formula, space group, method, result
Ho2O2Se, P-3m1, r2SCAN meta-GGA, first-neighbor distance r(Ho–O) 2.25 Å; first-neighbor distance r(Ho–Se) 2.95 Å
La3BiNTe, P21/m, r²SCAN+rVV10, first-neighbor distance r(La–N) 2.24 Å; first-neighbor distance r(La–Te) 3.19 Å; first-neighbor distance r(La–Bi) 3.21 Å
Dy3Tl5, Cmcm, r2SCAN meta-GGA, first-neighbor distance r(Dy–Tl) 3.08 Å; dNN(Tl–Tl) 3.12 Å
Mg4Bi2N, I4/mmm, r2SCAN meta-GGA, first-neighbor distance r(Mg–N) 2.13 Å; first-neighbor distance r(Mg–Bi) 3.02 Å
RbYSe2, R-3m, r²SCAN+rVV10, first-neighbor distance r(Y–Se) 2.88 Å; first-neighbor distance r(Rb–Se) 3.40 Å
K2CaCuCl5, Cmc21, r²SCAN+rVV10, first-neighbor distance r(Cu–Cl) 2.23 Å; first-neighbor distance r(Ca–Cl) 2.69 Å; first-neighbor distance r(K–Cl) 3.04 Å
MnRh2Pt8, C2/m, r2SCAN meta-GGA, dNN(Pt–Pt) 2.71 Å; first-neighbor distance r(Rh–Pt) 2.72 Å; first-neighbor distance r(Mn–Pt) 2.73 Å
SrCu7F12, Im-3, r2SCAN meta-GGA, first-neighbor distance r(Cu–F) 2.03 Å; first-neighbor distance r(Sr–F) 2.70 Å